DFT results

BiTlSe3 (#160), on the lattice of BiInSe3
functional: rVV10
lowest zone-center optical phonon frequency (negative if imaginary): 33.39 cm⁻¹